Computed values

- substitutional Cl at the O site in a-InGaZnO with In:Ga:Zn = 1:1:2, O site, original bond lengths In–O 2.04 Å, Zn–O 2.07 Å, Zn–O 2.10 Å, In–O 2.17 Å: DD-PBE0 (remark: a learned potential made the glass; not checked against measurements; one site in one model; one of its charges may have a lower form; includes a lasting rearrangement of the glass) E_CBM - E(+/-) -0.17 eV
- single hydrogen atom at an oxygen vacancy site in amorphous In-Hf-Zn oxide, cation ratio In:Hf:Zn = 3:1:2, avg. over sites: HSE06 (remark: a learned potential made the glass; not checked against measurements; the RPA puts such levels lower in energy; some of its traps are shallow in r2SCAN, and may ionise in a larger cell; at some sites another trap is over 1 eV lower) E_CBM - E(+/-) -0.43 eV, E_C − ε(+1/-1) after any downhill hop in each charge state -0.56 eV